DFT results

## InGaSe2 (space group P3m1, no. 156), freestanding sheet, 2-layer slab
PBEsol+D3 results
electron affinity: 4.67 eV

## IrNi6Cu2Ag3 (space group Immm)
r²SCAN results
density of states within about 0.4 eV of the Fermi level: 0.939 states/eV per atom
spin polarisation near the Fermi level: -53.15 %
largest spin moment on one atom: 0.813 μB

## TiAu2Sn (space group P4/mmm, no. 123), Sn_Au[0], pure-element reservoirs, 32-atom supercell
HSE06 results
remark: doubtful: it includes the strain energy of another functional's geometry
formation energy: 0.09 eV

## Fe2ZrSi2(100) surface (space group I4/mmm, no. 139), film 5.7 angstroms in thickness
optB88-vdW results
work function: 4.50 eV

## La2GeI2 (space group R-3m, no. 166), freestanding sheet, 3-layer slab
r²SCAN+D3(BJ) results
electron effective mass: 0.31 electron masses

## Y4Ir3Au (space group P4/mmm, no. 123)
PET-MAD-S 1.6 (machine-learned potential) results
formation energy: -0.92 eV per atom

## alpha-Sn, Rh_Sn, 1-in-32 replacement
PBEsol+SOC results
density of states within about 0.4 eV of the Fermi level: 0.249 states/eV per atom

## MgBi2Te4 (space group R-3m, no. 166), freestanding sheet, layer number N = 1
r²SCAN+D3(BJ) results
calculated smallest direct gap: 1.694 eV

## L12 VRh3, Cr_V, 1-in-8 replacement
PBEsol+DMFT results
largest lasting moment of a d shell in the paramagnet: 1.758 μB
largest instantaneous moment of a d shell: 2.675 μB

## Ba2Ru2AsPF2 (space group Imma)
optB88-vdW results
calculated band gap: 0.00 eV

## Y2IrPt3Al4 (space group P-4m2, no. 115), V_Y[0], calculated in a cell of 40 atoms
HSE06 results
density of states within about 0.4 eV of the Fermi level: 0.444 states/eV per atom

## inverse Heusler Mn2CoAl, Na_Al, 1-in-8 replacement
r²SCAN results
net spin moment of the cell: 62 μB
largest spin moment on one atom: 3.678 μB

## ZrNbCN (space group Pmm2, no. 25), V_Nb[0] (next to 4 C and 2 N), calculated in a cell of 32 atoms
LDA results
density of states within about 0.4 eV of the Fermi level: 0.309 states/eV per atom

## MgZnSe2 (space group Pmc21, no. 26)
GGA-PBEsol results
bulk modulus: 55 GPa

## beta-WB (space group Cmcm, no. 63)
SevenNet-0 (machine-learned potential) results
formation energy: -0.47 eV per atom
experimental value: WB (tetragonal, I41/amd): formation enthalpy -71.1 kJ/mol, or -0.368 eV/atom (298 K)

## HfTi3N4 (space group Pmmm)
r²SCAN results
density of states within about 0.4 eV of the Fermi level: 0.386 states/eV per atom

## NiCuAl4 (space group P-3m1, no. 164)
GGA-PBEsol results
formation energy: -0.20 eV per atom

## α-GeSe
HSE06 results
calculated widest gap near the Fermi level: 1.372 eV
calculated gap between filled and empty levels: 1.372 eV
experimental value: band gap 1.08 eV (indirect)

## M'-YbTaO4(010) surface, film 16.0 angstroms in thickness
HSE06 results
remark: doubtful: it includes the strain energy of another functional's geometry
surface energy: 0.68 J/m²

## Rb2As2SSe3 (space group P1), neutral S interstitial, 32-atom cell, from the pure elements
HSE06 results
formation energy: 0.39 eV

## zircon-type LuVO4 (space group I41/amd), Br substituting for O, 1 in 24
N12 results
net spin moment of the cell: 1 μB
largest spin moment on one atom: 0.821 μB

## Ni8Cu(110) surface (space group I4/mmm, no. 139), film 15.6 angstroms in thickness
GGA-PBEsol results
magnetic moment: 0.55 μB per atom

## In3Ga2Al3P8 (space group Pm), neutral P vacancy (site 4 of 8), 32-atom cell
LDA results
remark: doubtful: the moment doesn't fit the electron count, so bands are partly filled on this k-mesh
net spin moment of the cell: 0.516 μB
largest spin moment on one atom: 0.088 μB

## Ta4W, (100)-oriented film, ~7 Å thick ({210} of the parent cubic lattice), outermost Ta replaced by Nb
HSE06 results
calculated band gap: 0.00 eV